Calculated properties

| compound | space group | system | theory | E_vac − E_VBM [eV] |
|---|---|---|---|---|
| Ba5OSb2Se | P4/mmm | (001)-oriented surface, Ba-terminated, with Sb beneath, from the bulk band edges | r2SCAN+rVV10 | 3.16 |
| HgC4N3H5Cl2 | P21/m | (011)-oriented surface, terminated by a half-occupied layer of Hg, with H beneath, from the bulk band edges | r2SCAN+rVV10 | 6.41 |